Computed values

Calculations on fresnoite-type K2V3O8 with PBE+U yield a magnetic moment of 0.08 μ_B/atom.